1. bare W(110), reaction [C8H17S]* + HfCl4 → Cl* + [C8H17S]HfCl3* at a full inhibitor layer of 1-octanethiol (bound by OctSH → C8H17S* + ½ H2; 6.1 per nm²), less one molecule per cell,, 1.48 nm² cell: r²SCAN+rVV10 Bader charge of the reacting W atom at the transition state 0.17 e, Bader charge of the reacting S atom at the transition state -0.66 e, Bader charge of the reacting Hf atom at the transition state 2.08 e, Bader charge of the reacting Cl atom at the transition state -0.66 e
2. bare tetragonal W2N(001), of the β-Mo2N type, reaction Ru(EtCp)2 → C14H17Ru* + H* (by C-H scission, on the surface's metal atoms; Ru(EtCp)2 = bis(ethylcyclopentadienyl)ruthenium) at a full inhibitor layer of (dimethylamino)trimethylsilane (bound by SiMe3(NMe2) → SiC5H14N* + ½ H2; 2.0 per nm²), 1.46 nm² cell: r²SCAN+rVV10 (remark: its electronic state is in doubt; the slab has a lower form) Bader charge of the reacting W atom at the transition state 0.84 e, Bader charge of the reacting C atom at the transition state -0.38 e, Bader charge of the reacting H atom at the transition state -0.16 e